Calculated properties

* CeSrK$_{2}$Te$_{4}$ (No. 10): r2SCAN+rVV10 hole mass (along b) 0.63 m_e, hole mass (at 10° from the normal to the bc plane) 1.3 m_e, hole mass (at 10° from c) 4.0 m_e
* V$_{2}$FeAg$_{3}$O$_{8}$ (No. 15): r2SCAN+U hole mass (at 10° from c) 3.0 m_e, hole mass (along b) 3.8 m_e, hole mass (at 10° from the normal to the bc plane) 15 m_e
* PtK$_{3}$F$_{7}$ (No. 127): r²SCAN hole mass (in the ab plane) 12 m_e, hole mass (along c) 22 m_e
* CaZr2IrO8 (Cmmm): r²SCAN hole mass (along a) 0.91 m_e, hole mass (along b) 1.0 m_e, hole mass (along c) 27 m_e
* Na4MnNp3N8 (P-1): r²SCAN hole mass (at 2° from [101]) 0.42 m_e, hole mass (at 15° from [11−1]) 7.7 m_e, hole mass (at 17° from [011]) 17 m_e
* HgCa$_{4}$Br$_{8}$ (No. 12): r2SCAN+rVV10 hole mass (along b) 0.98 m_e
* MoV$_{2}$SiO$_{6}$ (No. 1): r2SCAN+U hole mass (at 9° from the normal to the ab plane) 2.8 m_e, hole mass (at 9° from a) 5.2 m_e, hole mass (at 20° from the normal to the ac plane) 7.5 m_e
* Ce$_{4}$B$_{4}$I$_{5}$ (No. 12): r2SCAN+rVV10 hole mass (along b) 0.096 m_e, hole mass (along c) 4.1 m_e
* ScNpO3 (Pnma): r²SCAN hole mass (along c) 26 m_e, hole mass (along b) 29 m_e, hole mass (along a) 33 m_e
* Sn$_{2}$GaNaF$_{8}$ (No. 2): r²SCAN hole mass (at 10° from c) 0.64 m_e, hole mass (at 13° from the normal to the ac plane) 1.9 m_e, hole mass (at 12° from the normal to the bc plane) 20 m_e
* AlInHgTe$_{2}$Se$_{2}$ (No. 1): r2SCAN+rVV10 hole mass (at 13° from [1−11]) 0.16 m_e, hole mass (at 19° from [10−1]) 1.3 m_e, hole mass (at 18° from the normal to the ac plane) 3.3 m_e
* AcPbLiS$_{3}$ (No. 11): r2SCAN+rVV10 hole mass (at 2° from a) 0.62 m_e, hole mass (along b) 0.65 m_e, hole mass (at 2° from the normal to the ab plane) 1.9 m_e
* C$_{11}$H$_{10}$N$_{2}$O$_{2}$ (No. 9): r2SCAN+rVV10 hole mass (at 12° from a) 8.0 m_e, hole mass (along b) 14 m_e, hole mass (at 12° from the normal to the ab plane) 41 m_e
* Ag2HgGeS4 (I-42m): r²SCAN hole mass (in the ab plane) 0.92 m_e, hole mass (along c) 0.99 m_e
* CaMgNbO4F (C2/c): r²SCAN hole mass (at 11° from the normal to the bc plane) 2.5 m_e, hole mass (at 11° from c) 10 m_e, hole mass (along b) 17 m_e
* SrAlON (Pca21): r²SCAN hole mass (along a) 1.3 m_e, hole mass (along b) 2.1 m_e, hole mass (along c) 6.8 m_e
* ZnGdTlSe$_{3}$ (No. 63): r2SCAN+rVV10 hole mass (along a) 0.67 m_e, hole mass (along b) 0.75 m_e, hole mass (along c) 0.99 m_e
* PdFeRbF$_{6}$ (No. 149): r2SCAN+U hole mass (in the ab plane) 11 m_e
* C$_{14}$H$_{15}$FeNO$_{2}$ (No. 4): r2SCAN+rVV10 hole mass (along b) 47 m_e
* CuLuO$_{2}$ (No. 194): r²SCAN hole mass (in the ab plane) 2.5 m_e, hole mass (along c) 11 m_e
* ZnPbBP$_{2}$O$_{9}$ (No. 2): r²SCAN hole mass (at 23° from [1−11]) 3.5 m_e, hole mass (at 17° from [110]) 4.4 m_e, hole mass (at 18° from [1−1−1]) 8.3 m_e
* Na2LaHoTe4 (P2/m): r2SCAN+rVV10 hole mass (at 2° from a) 0.59 m_e, hole mass (along b) 0.67 m_e, hole mass (at 2° from the normal to the ab plane) 1.6 m_e
* TcAg$_{2}$F$_{6}$ (No. 136): r²SCAN hole mass (in the ab plane) 8.5 m_e, hole mass (along c) 3.6 m_e
* GaInBa$_{2}$O$_{5}$ (No. 74): r²SCAN hole mass (along a) 0.41 m_e, hole mass (along c) 0.62 m_e